DFT results

amorphous indium gallium zinc oxide (In:Ga:Zn = 3:2:1 in atomic ratio) with interstitial fluorine, site average by HSE06 + transition-state theory with r2SCAN prefactors (remark: a learned potential made the glass; not checked against measurements; a lower hop is often missed; one hop doesn't show how mobile it is) → log10 of the lowest-barrier hop's rate per second (charge -1, F moves to another place, at 100 °C) -0.2, log10 of the lowest-barrier hop's rate per second (charge -1, F moves to another place, at 250 °C) 3.6, log10 of the lowest-barrier hop's rate per second (charge -1, F moves to another place, at 400 °C) 5.7